DFT results

1. gold plutonium iodide AuPuI6 (space group P-1): r2SCAN+rVV10 average QTAIM charge of Au 0.13 e, average QTAIM charge of Pu 1.77 e, average QTAIM charge of I -0.32 e
2. Nd2Co(SO4)2(TeO3)2 (space group P-1): r2SCAN+U average QTAIM charge of Nd 2.35 e, average QTAIM charge of Co 1.45 e, average QTAIM charge of Te 2.40 e, average QTAIM charge of S 4.09 e, average QTAIM charge of O -1.37 e
3. nickel zinc germanide Ni6Zn2Ge (space group P-62m): DFT (r2SCAN) average QTAIM charge of Ni -0.10 e, average QTAIM charge of Zn 0.22 e, average QTAIM charge of Ge 0.13 e
4. Ni7Sn2GeAs2 (space group I4/mmm): DFT (r2SCAN) average QTAIM charge of Ni -0.11 e, average QTAIM charge of Sn 0.41 e, average QTAIM charge of Ge 0.19 e, average QTAIM charge of As -0.12 e
5. Ba-Rh-Zn compound BaRhZn4 (space group Pmma): DFT (r2SCAN) average QTAIM charge of Ba 1.16 e, average QTAIM charge of Rh -0.95 e, average QTAIM charge of Zn -0.05 e
6. copper indium aluminum selenide CuInAl4Se8 (space group C2): DFT (r2SCAN) average QTAIM charge of Cu 0.43 e, average QTAIM charge of In 1.16 e, average QTAIM charge of Al 2.21 e, average QTAIM charge of Se -1.30 e
7. strontium palladium arsenide Sr2Pd6As3 (space group P-62m): DFT (r2SCAN) average QTAIM charge of Sr 1.42 e, average QTAIM charge of Pd -0.29 e, average QTAIM charge of As -0.36 e
8. thallium uranium osmium oxide Tl2U3OsO12 (space group Cm): DFT (r2SCAN) average QTAIM charge of Tl 0.84 e, average QTAIM charge of U 2.98 e, average QTAIM charge of Os 2.49 e, average QTAIM charge of O -1.09 e
9. AgAu3ZnGa (space group P21/m): DFT (r2SCAN) average QTAIM charge of Ag 0.02 e, average QTAIM charge of Au -0.41 e, average QTAIM charge of Zn 0.61 e, average QTAIM charge of Ga 0.61 e
10. Ca2SiO3Cl2 (space group I4/m): DFT (r2SCAN) average QTAIM charge of Ca 1.64 e, average QTAIM charge of Si 3.33 e, average QTAIM charge of O -1.66 e, average QTAIM charge of Cl -0.82 e
11. Co4RhIr (space group F-43m): DFT (r2SCAN) average QTAIM charge of Co 0.22 e, average QTAIM charge of Rh -0.24 e, average QTAIM charge of Ir -0.62 e
12. strontium gallium arsenide Sr3GaAs3 (space group Cmce): r2SCAN+rVV10 average QTAIM charge of Sr 1.43 e, average QTAIM charge of Ga 0.49 e, average QTAIM charge of As -1.59 e